Simulation summary

DFT (PBE) run on Pb₂HfZrO₆ (No. 87), with the lattice vectors of Pb₂HfTiO₆ finished: mean distance to the nearest neighbour = 2.153 Å, mean distance from the Zr site to its 6 nearest neighbours = 2.066 Å